DFT-r2SCAN predicts that the dysprosium gallium antimonide DyGaSb₂ (C222₁) has an electrical resistivity of a square nanowire 8 nm wide at 300 K (r2SCAN) of 53.1 micro-ohm cm.